Simulation summary

Crystal	Symmetry	Case	Functional	Remark	Result	measured
AlGaInSb₃	P3m1, #156	uniaxial strain ε = +1.5% along [11̄00]	HSE06	doubtful: it includes the strain energy of another functional's geometry	strain energy 0.877 meV per atom	-
HfSe2	-	sheet, +1% biaxial strain in its plane	r²SCAN+SOC	-	strain energy 2.786 meV per atom; average in-plane stress (tensile positive) 1.128 N/m	-
Hf2CoNi2Si4	Imm2	-	PBE	-	E_f -0.3 eV per atom	-
AlNbO₈Sr₄	C2/m, #12	-	PET-MAD-S 1.6 (machine-learned potential)	-	Hill-averaged shear modulus GH 77.84 GPa; Hill-averaged Young's modulus 194.3 GPa	-
Cu₂Li₃Zn₃	P4mm, #99	-	LDA	-	mean density of states in a window of roughly ±0.2 eV centred on EF 0.305 states/eV per atom	-
MoSSe	-	two-dimensional (2D) nanosheet, in-plane strain: +4.8%, biaxial	LDA	-	strain energy 64.12 meV per atom; average in-plane stress (tensile positive) 6.655 N/m	-
Ba₃O₉TaTi₂	P4/mmm, #123	-	PBEsol	doubtful: it includes the strain energy of another functional's geometry	E_f -3.1 eV per atom	-
NbO₄Ti	P2₁/c, #14	-	SevenNet-0 (machine-learned potential)	-	min. optical phonon freq. at Γ (imag. as negative) -124.7 cm⁻¹	-
rock-salt tin monoarsenide	Fm3̄m, #225	-	PBE	-	incompressibility 63 GPa	-
Pb2HfZrO6	P4/mmm	-	PBE	doubtful	hole effective mass (harmonic mean over directions) 1.739 m_e	-
MoReS₂Se₂	P3m1, #156	-	r2SCAN	doubtful: it includes the strain energy of another functional's geometry	E_f -0.5 eV per atom	-
alpha-SnS	Pnma	-	optB88-vdW	-	electron effective mass 0.19 m_e	electron mass = 0.45 m_e (orthorhombic, density-of-states)
RuCoIr2Si8	P2/m	-	LAK	-	E_f -0.3 eV per atom	-
AuCoNbY	Amm2, #38	-	LDA	doubtful: it includes the strain energy of another functional's geometry	E_f -0.2 eV per atom	-
Ge₂N₃O₄Sc₃	I4̄m2, #119	-	r2SCAN	-	hole effective mass (harmonic mean over directions) 1.133 m_e	-
titanium orthosilicate	R3̄m, #166	-	rigid-ion Morse (force field)	-	elastic constant C44 28.25 GPa	-
K₂N₆NiO₁₂Sr	Fm3̄, #202	at 4.5 gigapascals	B3LYP	-	calculated energy band gap 3.5 eV	-
MnNiP	P6̄2m, #189	biaxial ε∥ = -1.6%, (0001) plane	PBE+rVV10L	-	mean density of states in a window of roughly ±0.2 eV centred on EF 0.564 states/eV per atom; spin polarisation near the Fermi level -54.13 %; max. atomic spin moment ms 2.367 μB	-
Al₂Co₂Cu₃	R3m, #160	biaxial ε∥ = -0.5%, (0001) plane	PBEsol	-	volume 12 Å³ per atom	-
Mg2GeSiN4	Pc	+2.4% uniaxial strain along [100]	PBEsol	-	electron effective mass 0.29 m_e	-
CdNiO₃Zn	Imm2, #44	-	PBE	-	magnetic moment 0.3 μB per atom	-
3C-carborundum	F4̄3m, #216	-	SevenNet-l3i5+D3(BJ) (machine-learned potential)	-	polycrystalline transverse sound velocity 6.209 km/s; Debye temperature (elastic) 944.2 K	Debye temperature = 1200 K (3C); SiC (phase not stated): transverse speed of sound = 7.49 km/s
Hf₂Se₆Ti	-	two-dimensional (2D) nanosheet, uniaxial strain of +2% parallel to the shortest primitive vector	r2SCAN	-	strain energy 3.313 meV per atom; in-plane uniaxial stress (+ tensile, − compressive) 1.385 N/m	-
C14 Laves phase TiFe2	P63/mmc	-	PBEsol	doubtful	magnetic moment 0.9 μB per atom	-